crystal & system & method & d_NN(Ni–N) at q = -1 [Å] & Δr(Ni) from the lattice site, q = -1 [Å] & d_NN(Ni–N) at q = -2 [Å] & Δr(Ni) from the lattice site, q = -2 [Å] \\
\hline
wurtzite aluminum nitride & Ni_Al & r2SCAN & 2.00 & 0.05 & 2.00 & 0.30 \\